DFT results

Compound	Symmetry	Case	Functional	Result	experimental value
monoclinic lutetia(401) slab	-	-	DFT (r2SCAN)	surface energy 1.17 J/m²	-
SrI2·6H2O	P321	(10-10) surface	r2SCAN+rVV10	surface energy 0.25 J/m²	-
cubic AlN (aluminum nitride)	I-43d	-	DFT (r2SCAN)	electronic permittivity 4.96; lowest optical vibration at Γ 217 cm⁻¹; highest vibration at Γ, with the longitudinal shift 882 cm⁻¹; mean frequency of the polar vibrations 371 cm⁻¹	AlN (P63mc): electronic permittivity 4.6
orthorhombic LiScTi2O6	Pmc2_1	-	hybrid DFT (HSE06)	calculated band gap 4.89 eV	-
Hg3Mo8Se16	R3m	-	r2SCAN+rVV10	density 7.26 g/cm³; energy above competing phases 22 meV/atom; cohesive energy 4.11 eV/atom	-
orthorhombic KAgS	Cmcm	-	r2SCAN+rVV10	net magnetic moment 0.00 μB per atom	-
cubic KTi2F6	Fm-3m	-	DFT (r2SCAN)	formation energy -3.38 eV per atom	-
tetragonal Mn5Sc2S8	I-4m2	-	DFT (r2SCAN)	formation energy -1.34 eV per atom	-
tetragonal NaCa2Ga2N2F	I4/mmm	-	DFT (r2SCAN)	shear modulus 51 GPa; Young's modulus 126 GPa	-
orthorhombic AlTeI	Pbca	-	DFT (r2SCAN)	strength of the strongest infrared line 222 km/mol per formula unit; strength per volume of all the infrared lines 5.80 km/mol per Å³; share of the strongest infrared line in the strength of all 33 %; highest vibration at Γ, without the longitudinal shift 377 cm⁻¹	-
ZrTiPt2	P-1	-	DFT-PBEsol	density 12.71 g/cm³; energy above competing phases 42 meV/atom; states at Fermi level 0.65 per eV per atom	-
tetragonal KVCl6	I-4	-	r2SCAN+rVV10	formation energy -1.53 eV per atom	-